DFT-r2SCAN gives H trapped at a vacancy of Nb in hexagonal NbB2 in P6/mmm (H coordinated by 1 B) (remark: the real crystal is probably full of vacancies, unlike this ideal one) a shortest H-B distance of 1.34 Å, a distance of H from the nearest ideal B site (an occupied one) of 1.39 Å and a distance of H from the nearest vacated Nb site of 1.5 Å.